Q: What does HSE06 give for V_O with added S near the a-HfO₂/a-InGaZn₄O₇ interface (0.2 angstroms inside the HfO₂ (amorphous) from interface 1) (remark: one site in one model; one charge is only metastable; the passivant doesn't stay bonded at the defect; the defect moves or rebonds away from this site; includes a wider rearrangement of the stack; an unsure charge correction; its depth differs with its charge; this method missed its lab check)?
A: The E(+6/+5) − EV, with EV of amorphous InGaZn₄O₇ is 2.80 eV.